Simulation summary

tetragonal Al3Hf in I4/mmm, tetragonal, anti-site disordering, tetragonal D022, degree of long-range order 0.75 on a scale from 0 for random to 1 for ordered | GGA-PBEsol | typical distance from Hf to the nearest Hf: 2.99 Å | typical distance from Hf to the nearest Al: 2.80 Å | typical distance from Al to the nearest Al: 2.78 Å